First-principles data

Q: What does PET-OMat-S (machine-learned potential) give for tetragonal La₂PdPtGe₂N₂ (P-4m2, tetragonal)?
A: The formation energy referenced to the P4/nmm phases of LaPdGeN and LaPtGeN is -4.152 meV/atom.